{"formula": "unsupported ultrathin film of rutile-phase TiO₂ (P42/mnm) consisting of 6 cation planes parallel to (100)", "case": "-2% in-plane biaxial strain, unpassivated", "xc": "HSE06 on r²SCAN+rVV10 geometries", "remark": "not checked against measurements; these methods wrongly put other TiO2 phases below rutile", "energy relative to the bulk rutile (P42/mnm) phase without strain [meV per cation]": 239.1, "energy of the equally strained crystal that it was cut from relative to the bulk rutile (P42/mnm) phase without strain [meV per cation]": 23.1}